We ran DFT-r2SCAN on AgPdBa [P-6m2] and found that its lattice parameter a is 4.680 Å and its c is 4.385 Å.
We ran DFT-r2SCAN on a neutral Ta-site vacancy (V_Ta) (site 2 of 2) in Ta2Hf3S3Se7 [P3m1] (45 atoms per supercell) and found that its density of states within about 0.4 eV of the Fermi energy is 0.229 states/eV per atom.
We ran DFT-PBEsol on the (10-10) facet of Co3Ru [P-3m1] (4.4 Å slab) and found that its magnetization M is 1.26 μ_B/atom.
We ran DFT-r2SCAN on Po2SO3 [Pn-3m] and found that its harmonic average of the effective mass of holes over crystal directions is 0.915 m0.
When the (100) facet of Ir2NbTiY [I-4m2] (6.5 Å slab) is calculated with DFT-PBEsol, the density of states within about 0.2 eV of the Fermi energy is 1.089 states/eV per atom.
When a neutral Pd-site vacancy (V_Pd) (site 1 of 3) in AuPd5Fe2 [Pbam] (supercell size: 32 atoms, reference: pure elements) is calculated with DFT-PBEsol, the formation energy E_f is 1.67 eV.
We ran PBEsol+D3 on Sb4SiSe2S6 [R3m] and found that its formation energy is -0.37 eV/atom.
When the (10-10) facet of GaV2C [P63/mmc] (12.6 Å slab) is calculated with DFT-r2SCAN, the γ_surf is 3.10 J m⁻².
We ran DFT-HSE06 on AgLaS2O8 [P-3m1] and found that its calculated bandgap energy is 5.65 eV.
We ran r²SCAN+SOC on the (11-20) surface of Hf3ZrCN2 [R3m] (8.0 Å film) and found that its density of states within about 0.2 eV of the Fermi energy is 0.483 states/eV per atom.
When the (101) facet of Fe4RuZr5 [P4/mmm] (12.4 Å slab) is calculated with DFT-PBEsol, the magnetization M is 0.31 μ_B/atom.
We ran DFT-PBEsol on a substitutional Zr impurity at the Y site (Zr_Y) in Sc7Y [Fm-3m] (1 out of 4) and found that its density of states within about 0.4 eV of the Fermi energy is 1.720 states/eV per atom.
When a sheet of V2MnBr6 [C2/m] (2 layers) is calculated with SOGGA (remark: not the ground state), the E_vac − E_CBM is 4.17 eV.
When the (11-20) surface of Ag3Cu2Al3 [R3m] (5.7 Å film) is calculated with DFT (LDA), the density of states within about 0.2 eV of the Fermi energy is 0.368 states/eV per atom.
When a neutral Sc-on-Pd antisite defect (Sc_Pd) (site 3 of 4) in Ag2Pd9Sc [P4/mmm] (supercell size: 24 atoms, reference: pure elements) is calculated with OFR2 (remark: doubtful: it includes the strain energy of another functional's geometry), the formation energy E_f is -2.60 eV.
When a neutral Ge-on-Mn antisite in Mn2Ga2Ge [P-3m1] (30-atom cell) is calculated with PBEsol+DMFT, the maximum long-time d-shell magnetic moment in the paramagnetic phase is 2.332 μB and the maximum instantaneous local moment of a d shell is 2.845 μB.
We ran r²SCAN+rVV10 on the (100) surface of Ru2NiCuAl4 [I4mm] (6.0 Å film) (remark: doubtful: it includes the strain energy of another functional's geometry) and found that its γ_surf is 2.35 J m⁻².
When SnHgCu2S2Se2 [C2] is calculated with DFT-HSE06, the calculated widest gap in the density of states around E_F is 0.633 eV and the calculated HOMO-LUMO energy gap ΔE_HL is 0.633 eV.
When the (10-10) facet of scandium monosulfide [P63/mmc] (6.1 Å slab) is calculated with SCAN+rVV10, the electron work function is 3.71 eV.
When the (010) surface of VPd5 [Cmmm] (17.1 Å film) is calculated with DFT-HSE06 (remark: doubtful), the electron work function is 4.84 eV.
When Be2SiCN4 [I-4] is calculated with TPSS (remark: doubtful: it includes the strain energy of another functional's geometry), the alloy formation enthalpy from the I-42d parent compounds BeCN2 and BeSiN2 is 69.98 meV/atom.
We ran DFT-HSE06 on a substitutional Cl impurity at the S site (Cl_S) in Na2HSI [P21/m] (1 out of 8) and found that its lattice parameter a is 7.227 Å, its cell length b is 4.519 Å, its c is 7.833 Å, its mean distance between the dopant and the closest atom is 2.818 Å and its relative change in volume per atom is 0.032 %.
When the (100) facet of HgZrS2 [C2/c] (6.2 Å slab) is calculated with HISS, the calculated bandgap energy is 1.64 eV.
When a film, in (101) orientation, of Ru2BaAs2 (film thickness ~8 Å, plane indexed on the ordered lattice, P replacing the outermost As atoms) is calculated with DFT (LDA), the density of states within about 0.2 eV of the Fermi energy is 0.800 states/eV per atom.
We ran DFT-PBEsol on a neutral Fe-on-Pt antisite defect (Fe_Pt) (site 4 of 4) in Pt9FeZr2 [P4/mmm] (24 atoms per supercell) (remark: not the ground state) and found that its density of states within about 0.4 eV of the Fermi energy is 0.538 states/eV per atom, its DOS spin polarization near E_F is -27.56 %, its total magnetic moment per cell is 12.12 μB and its max. atomic spin moment m_s is 3.340 μB.
We ran DFT-HSE06 on the (11-20) surface of HgSbAs [P3m1] (9.9 Å film) and found that its ionization potential is 4.62 eV.
We ran DFT-PBEsol on a substitutional C impurity at the N site (C_N) (next to 3 Ga and 1 In) in Ga3InN3As [Cm] (1 out of 12) and found that its ΔE_sub is 1.80 eV.
When a neutral Mn-site vacancy (V_Mn) in NiMnCa3O6 [R-3c] (44 atoms per supercell) is calculated with DFT-HSE06 (remark: not the ground state; doubtful), the calculated widest gap in the density of states around E_F is 1.475 eV.
When a substitutional Cr impurity at the In site (Cr_In) in InPd3 [Pm-3m] (1 out of 8) is calculated with HSE03, the density of states within about 0.4 eV of the Fermi energy is 0.596 states/eV per atom, the DOS spin polarization near E_F is 8.37 % and the max. atomic spin moment m_s is 3.762 μB.
We ran OFR2 on Sn2Cu2AuPd [Imma] (remark: doubtful: it includes the strain energy of another functional's geometry) and found that its alloy formation enthalpy from the P4/nmm parent compounds PdCuSn and AuCuSn is 3.419 meV/atom.
We ran rVV10 on a sheet of CoSeBr [Pmmn] (2 layers) and found that its electron work function is 5.86 eV.
We ran DFT-HSE06 on a substitutional Au impurity at the Ca site (Au_Ca) in post-titanite CaGe2O5 (1 out of 4) and found that its lattice parameter a is 7.439 Å, its cell length b is 8.182 Å, its c is 5.749 Å, its mean dopant–neighbour distance over the 8 closest atoms is 2.500 Å and its relative change in volume per atom is 0.699 %.